Calculated properties

Formula; Symmetry; System; Functional; Result
Hf3Zr; Pmm2; -1.2% biaxial strain in the (010) plane; DFT-PBEsol; "longest center-to-vertex distance in the Hf coordination polyhedron 3.139 Å; lattice strain perpendicular to the (010) planes 0.917 %"
orthorhombic HfZr2TiSi4; Pmm2, no. 25; -; DFT-r2SCAN; longest center-to-vertex distance in the Hf coordination polyhedron 3.147 Å
Pb2HfGeN4; Cm; +2% uniaxial strain along [100]; DFT-PBE; "longest center-to-vertex distance in the Hf coordination polyhedron 2.076 Å; average lateral strain -0.460 %"
HfTi3Si4; Pmmm; +4.5% biaxial strain in the (001) plane; DFT-r2SCAN; "longest center-to-vertex distance in the Hf coordination polyhedron 2.960 Å; lattice strain perpendicular to the (001) planes -3.934 %"
monoclinic HfZrS4; C2/m, no. 12; under biaxial strain of -0.5% in the (100) plane; PBE+D3(BJ); "longest center-to-vertex distance in the Hf coordination polyhedron 2.534 Å; lattice strain perpendicular to the (100) planes 0.193 %"
monoclinic HfWTi2Si4; Pm, no. 6; under biaxial strain of +3% in the (001) plane; DFT-PBEsol; "longest center-to-vertex distance in the Hf coordination polyhedron 2.788 Å; lattice strain perpendicular to the (001) planes -2.751 %"
monoclinic HfZrTi2Si4; Pm, no. 6; under biaxial strain of -0.5% in the (001) plane; DFT-PBE; "longest center-to-vertex distance in the Hf coordination polyhedron 2.842 Å; lattice strain perpendicular to the (001) planes 0.441 %"
monoclinic HfTiIr2Si4; Pm, no. 6; P = 1.5 GPa; DFT-r2SCAN; "longest center-to-vertex distance in the Hf coordination polyhedron 2.982 Å; ΔV/V_0 -0.856 %"
orthorhombic GeHfO4; Cmmm, no. 65; uniaxial strain ∥ [001]: -0.8%; DFT-PBE; "longest center-to-vertex distance in the Hf coordination polyhedron 2.125 Å; average lateral strain 0.249 %"
orthorhombic Ti2TaHfSi4; Pmmm, no. 47; under biaxial strain of +2% in the (001) plane; DFT-PBEsol; "longest center-to-vertex distance in the Hf coordination polyhedron 2.939 Å; lattice strain perpendicular to the (001) planes -1.973 %"
orthorhombic HfTa2Ge6; C222, no. 21; under biaxial strain of -1% in the (100) plane; DFT-r2SCAN; "longest center-to-vertex distance in the Hf coordination polyhedron 2.908 Å; lattice strain perpendicular to the (100) planes 0.430 %"
HfReS2Te2; Imm2; +2% biaxial strain in the (001) plane; DFT-PBE; "longest center-to-vertex distance in the Hf coordination polyhedron 2.481 Å; lattice strain perpendicular to the (001) planes -2.313 %"
monoclinic Li2HfMoO6; C2, no. 5; under biaxial strain of -1.6% in the (010) plane; DFT-PBE; "longest center-to-vertex distance in the Hf coordination polyhedron 2.123 Å; lattice strain perpendicular to the (010) planes 0.608 %"
monoclinic Hf2ZrSe3Te3; Cm, no. 8; uniaxial strain ∥ [010]: +1%; PBE+D3(BJ); "longest center-to-vertex distance in the Hf coordination polyhedron 2.890 Å; average lateral strain -0.214 %"
monoclinic HfZr2TiO8; Cm, no. 8; P = 12 GPa; DFT-PBE; "longest center-to-vertex distance in the Hf coordination polyhedron 2.094 Å; ΔV/V_0 -6.068 %"
monoclinic HfTaC2; P2/m, no. 10; uniaxial strain ∥ [100]: +2.4%; DFT-PBE; "longest center-to-vertex distance in the Hf coordination polyhedron 2.342 Å; average lateral strain -0.514 %"
orthorhombic Hf4CN3; Cmmm, no. 65; uniaxial strain ∥ [100]: -3%; DFT-PBEsol; "longest center-to-vertex distance in the Hf coordination polyhedron 2.285 Å; average lateral strain 0.736 %"
orthorhombic Hf2Ti3N5; Immm, no. 71; under biaxial strain of -0.8% in the (001) plane; DFT-r2SCAN; "longest center-to-vertex distance in the Hf coordination polyhedron 2.249 Å; lattice strain perpendicular to the (001) planes 0.528 %"
monoclinic Hf2TiGeO8; P2, no. 3; uniaxial strain ∥ [001]: +0.75%; DFT-r2SCAN; "longest center-to-vertex distance in the Hf coordination polyhedron 2.112 Å; average lateral strain -0.247 %"
ferroelectric orthorhombic HfO2; -; uniaxial strain ∥ [100]: -0.5%; DFT-PBE; "longest center-to-vertex distance in the Hf coordination polyhedron 2.254 Å; average lateral strain 0.113 %"
Hf3ZrS8; C2/m; +2% uniaxial strain along [001]; PBE+D3(BJ); "longest center-to-vertex distance in the Hf coordination polyhedron 2.556 Å; average lateral strain -0.340 %"
monoclinic MgHfSi2O7; C2, no. 5; uniaxial strain ∥ [010]: -3%; DFT-PBE; "longest center-to-vertex distance in the Hf coordination polyhedron 2.142 Å; average lateral strain 0.886 %"
monoclinic HfGeSi4N8; Pm, no. 6; under biaxial strain of -1.2% in the (001) plane; DFT-PBEsol; "longest center-to-vertex distance in the Hf coordination polyhedron 2.022 Å; lattice strain perpendicular to the (001) planes 0.789 %"
Hf3ZrC4; Cmmm; +3% uniaxial strain along [100]; DFT-PBEsol; "longest center-to-vertex distance in the Hf coordination polyhedron 2.338 Å; average lateral strain -0.606 %"
monoclinic HfZrGe2O8; C2/m, no. 12; uniaxial strain ∥ [010]: +1%; DFT-PBE; "longest center-to-vertex distance in the Hf coordination polyhedron 2.111 Å; average lateral strain -0.321 %"
orthorhombic HfTiO4; Pmn21, no. 31; uniaxial strain ∥ [010]: +3%; DFT-PBEsol; "longest center-to-vertex distance in the Hf coordination polyhedron 2.064 Å; average lateral strain -1.308 %"
HfTi3O8; Cm; -0.5% biaxial strain in the (100) plane; DFT-PBE; "longest center-to-vertex distance in the Hf coordination polyhedron 2.332 Å; lattice strain perpendicular to the (100) planes 0.492 %"
monoclinic HfTiSiGe; Pm, no. 6; under biaxial strain of -1% in the (001) plane; DFT-PBEsol; "longest center-to-vertex distance in the Hf coordination polyhedron 2.859 Å; lattice strain perpendicular to the (001) planes 0.983 %"
orthorhombic Hf3ZrN2; Amm2, no. 38; -; DFT-PBEsol; longest center-to-vertex distance in the Hf coordination polyhedron 2.224 Å
orthorhombic Ba3HfTi2O9; Amm2, no. 38; uniaxial strain ∥ [001]: +2%; DFT-PBE; "longest center-to-vertex distance in the Hf coordination polyhedron 2.211 Å; average lateral strain -0.220 %"
orthorhombic HfVO4; Pmc21, no. 26; uniaxial strain ∥ [001]: +1%; DFT (LDA); longest center-to-vertex distance in the Hf coordination polyhedron 2.089 Å
orthorhombic Hf2SnGeO8; Immm, no. 71; uniaxial strain ∥ [100]: +2.4%; DFT-PBEsol; "longest center-to-vertex distance in the Hf coordination polyhedron 2.082 Å; average lateral strain -0.783 %"